Simulation summary

| crystal | case | functional | ∫(ρ↑ − ρ↓) dV over the atom's Voronoi cell [electrons] |
|---|---|---|---|
| 4H-carborundum | complex of a scandium atom occupying a silicon lattice site and a vanadium atom occupying a silicon lattice site, 4H polytype, charge -1, spin 1/2, on the quasi-cubic site of Si and the quasi-cubic site of Si, about C1 symmetry, nucleus: V with 4 C at 1.88 to 2.00 Å, part of the defect and with the most spin | r2SCAN on HSE06 geometries | 0.981 |